First-principles data

An H atom (of a hydroxyl; nearest O at 0.992 and 1.68 Å; its O has Ga at 1.85 Å (which has 4 O), In at 2.14 Å (3 O)) at interstitial H (charge -1; as a hydroxyl; nearest metals Ga at 2.3 Å, In at 2.5 Å, In at 2.8 Å, In at 3.1 Å and In at 3.4 Å) in amorphous In-Ga-O with In:Ga = 1:1 was studied in LAK on r²SCAN geometries (remark: such values missed their lab check, which had only other elements; a learned potential made the glass; metals trap two of the electrons, and in HSE06 such forms are almost never as stable as charge +1; includes a lasting rearrangement of the glass), where its quadrupolar coupling C_Q(²H) equals 0.205 MHz and its asymmetry parameter of the nuclear quadrupole interaction equals 0.16.

An H atom (of a hydroxyl; nearest O at 0.977 and 2.00 Å; its O has Ga at 1.88 Å (which has 4 O), In at 2.17 Å (5 O)) at interstitial H (charge +1; as a hydroxyl; nearest metals Ga at 2.3 Å, Zn at 2.5 Å, In at 2.6 Å, Ga at 2.8 Å and Zn at 3.4 Å) in amorphous InGaZnO4 with a low mass density of 5.24 g cm⁻³ was studied in DFT (r2SCAN) (remark: such values missed their lab check, which had only other elements; a learned potential made the glass; includes a lasting rearrangement of the glass), where its quadrupolar coupling C_Q(²H) equals 0.260 MHz and its asymmetry parameter of the nuclear quadrupole interaction equals 0.10.

Within HSE06 on r²SCAN geometries, an H atom (of a hydroxyl; nearest O at 0.972 and 2.37 Å; its O has In at 2.24 Å (which has 6 O), In at 2.25 Å (6 O), In at 2.46 Å (5 O)) at an O vacancy holding two H (charge +2; as one H on metal and a hydroxyl; the missing O was bonded to 4 In; nearest metals In at 2.1 Å, In at 2.2 Å, In at 2.3 Å, In at 2.7 Å and In at 3.6 Å) in In-Ga-Zn oxide (amorphous, 4:1:1 metal atomic ratio) (remark: such values missed their lab check, which had only other elements; a learned potential made the glass; includes a lasting rearrangement of the glass) is found to have a quadrupolar coupling C_Q(²H) of 0.284 MHz and an asymmetry parameter of the nuclear quadrupole interaction of 0.02.

An H atom (of a hydroxyl; nearest O at 0.979 and 2.01 Å; its O has Ga at 1.97 Å (which has 4 O), Zn at 1.98 Å (4 O)) at interstitial H (charge +1; as a hydroxyl; nearest metals Zn at 2.3 Å, Ga at 2.4 Å, Ga at 2.8 Å, Zn at 3.0 Å and Zn at 3.1 Å) in amorphous Ga-Zn-O with Ga:Zn = 1:2 was studied in DFT (r2SCAN) (remark: such values missed their lab check, which had only other elements; a learned potential made the glass; includes a lasting rearrangement of the glass), where its quadrupolar coupling C_Q(²H) equals 0.257 MHz and its asymmetry parameter of the nuclear quadrupole interaction equals 0.10.

An H atom (of a hydroxyl; nearest O at 0.994 and 1.71 Å; its O has Ga at 1.84 Å (which has 4 O), Zn at 2.15 Å (4 O), In at 2.64 Å (5 O)) at interstitial H (charge -1; as a hydroxyl; nearest metals Ga at 2.3 Å, Zn at 2.6 Å, Ga at 2.7 Å, Zn at 2.9 Å and Zn at 3.3 Å) in In-Ga-Zn oxide (amorphous, 1:3:2 metal atomic ratio) was studied in LAK on r²SCAN geometries (remark: such values missed their lab check, which had only other elements; a learned potential made the glass; metals trap two of the electrons, and in HSE06 such forms are almost never as stable as charge +1), where its quadrupolar coupling C_Q(²H) equals 0.210 MHz and its asymmetry parameter of the nuclear quadrupole interaction equals 0.15.

An H atom (of a hydroxyl; nearest O at 0.981 and 2.04 Å; its O has In at 2.15 Å (which has 5 O), In at 2.25 Å (5 O), In at 2.35 Å (4 O)) at interstitial H (charge -1; as a hydroxyl; nearest metals In at 2.5 Å, In at 2.7 Å, Zn at 2.7 Å, In at 2.8 Å and Ga at 3.0 Å) in amorphous In-Ga-Zn oxide (In:Ga:Zn = 2:1:1) was studied in LAK on r²SCAN geometries (remark: such values missed their lab check, which had only other elements; a learned potential made the glass; metals trap two of the electrons, and in HSE06 such forms are almost never as stable as charge +1; includes a lasting rearrangement of the glass), where its quadrupolar coupling C_Q(²H) equals 0.248 MHz and its asymmetry parameter of the nuclear quadrupole interaction equals 0.05.

An H atom (neighbours Ga at 1.61 Å (which has 4 O), Ga at 2.03 Å (5 O); nearest O at 2.56 and 2.56 Å) at an O vacancy holding one H (charge -1; as H on metal; the missing O was bonded to 3 Ga; nearest metals Ga at 1.9 Å, Ga at 2.0 Å, Ga at 2.6 Å, Ga at 3.2 Å and Ga at 3.4 Å) in amorphous In-Ga-O with In:Ga = 1:5 was studied in HSE06 on r²SCAN geometries (remark: such values missed their lab check, which had only other elements; a learned potential made the glass; metals trap two of the electrons, and in HSE06 such forms are almost never as stable as charge +1), where its quadrupolar coupling C_Q(²H) equals 0.082 MHz and its asymmetry parameter of the nuclear quadrupole interaction equals 0.09.

Within HSE06 on r²SCAN geometries, an H atom (neighbours In at 1.88 Å (which has 6 O), In at 1.91 Å (5 O); nearest O at 2.29 and 2.41 Å) at interstitial H (charge -1; as H on metal; nearest metals In at 1.9 Å, In at 1.9 Å, In at 2.5 Å, In at 2.8 Å and Zn at 3.3 Å) in In-Ga-Zn oxide (amorphous, 5:1:3 metal atomic ratio) (remark: such values missed their lab check, which had only other elements; a learned potential made the glass; usually not the lowest form at this charge) is found to have a quadrupolar coupling C_Q(²H) of 0.044 MHz and an asymmetry parameter of the nuclear quadrupole interaction of 0.55.

An H atom (neighbours Ga at 1.72 Å (which has 4 O), In at 2.01 Å (4 O); nearest O at 2.48 and 2.56 Å) at an O vacancy holding one H (charge +1; as H on metal; the missing O was bonded to 1 In and 2 Ga; nearest metals Ga at 2.1 Å, Ga at 2.5 Å, In at 3.1 Å, Ga at 3.2 Å and Ga at 3.6 Å) in amorphous In-Ga-O with In:Ga = 2:1 was studied in DFT (r2SCAN) (remark: such values missed their lab check, which had only other elements; a learned potential made the glass), where its quadrupolar coupling C_Q(²H) equals 0.058 MHz and its asymmetry parameter of the nuclear quadrupole interaction equals 0.17.

Within DFT (r2SCAN), an H atom (neighbours Ga at 1.56 Å (which has 3 O), In at 2.42 Å (5 O); nearest O at 2.43 and 2.55 Å) at interstitial H (charge -1; as H on metal; nearest metals Ga at 1.6 Å, Ga at 2.4 Å, In at 2.4 Å, Zn at 2.5 Å and Zn at 3.2 Å) in amorphous In-Ga-Zn oxide (In:Ga:Zn = 1:1:2) (remark: such values missed their lab check, which had only other elements; a learned potential made the glass; usually not the lowest form at this charge) is found to have a quadrupolar coupling C_Q(²H) of 0.072 MHz and an asymmetry parameter of the nuclear quadrupole interaction of 0.02.

Within HSE06 on r²SCAN geometries, an H atom (of a hydroxyl; nearest O at 0.971 and 1.92 Å; its O has Zn at 1.90 Å (which has 4 O), In at 2.34 Å (4 O)) at interstitial H (charge -1; as a hydroxyl; nearest metals Zn at 2.3 Å, Zn at 2.4 Å, In at 2.7 Å, In at 2.7 Å and In at 3.1 Å) in In-Ga-Zn oxide (amorphous, 5:1:6 metal atomic ratio) (remark: such values missed their lab check, which had only other elements; a learned potential made the glass; metals trap two of the electrons, and in HSE06 such forms are almost never as stable as charge +1; includes a lasting rearrangement of the glass) is found to have a quadrupolar coupling C_Q(²H) of 0.276 MHz and an asymmetry parameter of the nuclear quadrupole interaction of 0.06.